Calculated properties

Within r²SCAN+rVV10, a Xe atom (no bond to the surface) of reacted XeF2 (split into Xe (with no bond to the surface) and 2 × F (on Hf)) on (001)-oriented monoclinic HfO₂ after surface hydroxylation (7.6 × 10¹⁴ OH/cm² in bridging sites) (coverage = 0.95/nm2) (remark: other products may be lower) is found to have a Δz above the uppermost heavy atom of the adsorbate-free surface of 2.6 Å.

An O atom (bonded to C; O-C 1.14 Å; one of 3 alike) of intact adsorbed Mo(CO)6 on uncovered (111) face of platinum (coverage = 0.94/nm2) was studied in r²SCAN+rVV10 (remark: at best metastable, as a reacted form is lower), where its Δz above the uppermost heavy atom of the adsorbate-free surface equals 4.5 Å.

A Cl atom (bonded to Si; Cl-Si 2.13 Å) of intact adsorbed SiCl4 on Si(100)-(2×1), with one NH2 and one H on each dimer, and every NH2 on the same side of the row (coverage 0.85 per nm²) was studied in r²SCAN+rVV10, where its Δz above the uppermost heavy atom of the adsorbate-free surface equals 2.9 Å.

Within r²SCAN+rVV10, an F atom (in C2F2; bonded to C; F-C 1.35 Å) of reacted hexafluorobutadiene (split into C2F3 (on N and Si), C2F2 (on N and Si) and F (on Si)) on β-Si₃N₄ (0001) surface without adsorbates (coverage = 0.67/nm2) (remark: the surface is metastable, as it has a lower form; other products may be lower) is found to have a Δz above the uppermost heavy atom of the adsorbate-free surface of 2.3 Å.